DFT results

Within r2SCAN+rVV10 on rescaled r2SCAN geometries, S trapped at a vacancy in Ir in Fm-3m (vacancies in equilibrium, under 1 bar of S2, if no compound forms) (remark: not checked against measurements) is found to have a log10 of the solubility in S atoms per host atom (100 °C) of -27.9, a log10 of the solubility in S atoms per host atom (400 °C) of -17.2 and a log10 of the solubility in S atoms per host atom (800 °C) of -12.1.
The Sᵢ defect in NiSi in No. 62 (S on the Ni site with the host atom pushed off it, p(S₂) = 1 bar, assuming no compound formation) was studied in PBEsol on rescaled r2SCAN geometries (remark: not checked against measurements), where its log10 of the solubility in S atoms per host atom (100 °C) equals -39.0, its log10 of the solubility in S atoms per host atom (400 °C) equals -23.9 and its log10 of the solubility in S atoms per host atom (800 °C) equals -16.8.